Computed values

Q: What does DFT-r2SCAN give for an In atom (bonded to 5 O and 1 H; to 5 O without the defect; 2.34 Å from the defect) at interstitial H (charge -1; as H on metal; nearest metals In at 1.9 Å, In at 2.3 Å, Ga at 3.2 Å, In at 3.2 Å and In at 3.3 Å) in InGaZnO₄ in a low-density amorphous state at 5.53 g/cm³ (remark: not checked against measurements; a learned potential made the glass; usually not the lowest form at this charge; without the cell's charged background, about 0.2 eV higher per unit of positive charge; with the core hole its sign may differ)?
A: The initial-state In 1s core-level binding energy shift relative to the In average in the defect-free film is -0.08 eV and the In 1s BE shift (initial state only, same atom, defective minus pristine) is -0.20 eV.